famatinite Cu3S4Sb in I-42m, tetragonal (+1.5% equibiaxial strain in (001)) was studied in MACE-MPA-0 (machine-learned potential), where its energy relative to the unstrained cell equals 1.589 meV/atom and its mean in-plane stress, positive in tension equals 0.854 GPa.
trigonal Mo4SSeTe6 in P3m1, trigonal (+0.8% equibiaxial strain in (0001)) was studied in r2SCAN+rVV10, where its energy relative to the unstrained cell equals 1.514 meV/atom and its mean in-plane stress, positive in tension equals 1.336 GPa.
Within GFN1-xTB (tight binding), zinc-blende InP in F-43m (+2.4% biaxial strain in the (110) plane, other dimensions held) is found to have an energy relative to the unstrained cell of 13.95 meV/atom and a mean in-plane stress, positive in tension of 3.322 GPa.
Within MACE-MPA-0 (machine-learned potential), CuZn4 in C2/m (+2% uniaxial strain along [100]) is found to have an energy relative to the unstrained cell of 1.484 meV/atom and a uniaxial stress, positive in tension of 1.716 GPa.
Within GGA-PBEsol, cubic AlLaO3 in Pm-3m, cubic (+0.5% equibiaxial strain in (001)) is found to have an energy relative to the unstrained cell of 0.636 meV/atom and a mean in-plane stress, positive in tension of 1.966 GPa.
Within PBE+D3(BJ), Bi4O4Cl3Br in Amm2 (+3% biaxial strain in the (001) plane) is found to have an energy relative to the unstrained cell of 14.06 meV/atom and a mean in-plane stress, positive in tension of 3.801 GPa.
Within PBE+D3(BJ), monoclinic Se4TiZr in P2/m, monoclinic (+1% equibiaxial strain in (100)) is found to have an energy relative to the unstrained cell of 1.598 meV/atom and a mean in-plane stress, positive in tension of 1.243 GPa.
rhombohedral Ge3N8Si3 in R-3m, rhombohedral (+1.5% equibiaxial strain in (0001)) was studied in SevenNet-0 (machine-learned potential), where its energy relative to the unstrained cell equals 8.160 meV/atom and its mean in-plane stress, positive in tension equals 8.847 GPa.
tetragonal Ba2O6TiZr in P4mm, tetragonal (-2% equibiaxial strain in (110)) was studied in rigid-ion Morse (force field) (remark: doubtful), where its energy relative to the unstrained cell equals 11.06 meV/atom and its mean in-plane stress, positive in tension equals -6.715 GPa.
Ga5AlN6 in P3m1 (+1.2% biaxial strain in the (0001) plane) was studied in GFN1-xTB (tight binding), where its energy relative to the unstrained cell equals 2.415 meV/atom and its mean in-plane stress, positive in tension equals 2.458 GPa.
monoclinic GeO8Sn3 in C2/m, monoclinic (-1.5% equibiaxial strain in (001)) was studied in rigid-ion Morse (force field), where its energy relative to the unstrained cell equals 5.902 meV/atom and its mean in-plane stress, positive in tension equals -5.642 GPa.
Co3NiSi8 in C2/m (+1% biaxial strain in the (001) plane) was studied in MACE-MPA-0 (machine-learned potential), where its energy relative to the unstrained cell equals 1.927 meV/atom and its mean in-plane stress, positive in tension equals 2.328 GPa.
Within PET-OMAD-S (machine-learned potential), tetragonal BaHf2O6Sr in P4/mmm, tetragonal (-1.5% equibiaxial strain in (110)) is found to have an energy relative to the unstrained cell of 6.621 meV/atom and a mean in-plane stress, positive in tension of -5.166 GPa.
monoclinic Hf2Si4TiZr in Pm, monoclinic ((100) biaxial strain, ε∥ = +1.5%, ε⊥ = 0) was studied in PET-OMAD-S (machine-learned potential), where its energy relative to the unstrained cell equals 7.649 meV/atom and its mean in-plane stress, positive in tension equals 4.812 GPa.
Within WC, rhombohedral AsIZn2 in R3m, rhombohedral (-1% equibiaxial strain in (0001)) is found to have an energy relative to the unstrained cell of 2.114 meV/atom and a mean in-plane stress, positive in tension of -1.276 GPa.
Within PET-OMat-S (machine-learned potential), trigonal Al2InP3 in P3m1, trigonal (shear strain of +1.2% between the [0001] and [1-100] directions) is found to have an energy relative to the unstrained cell of 0.317 meV/atom and a shear stress of 0.398 GPa.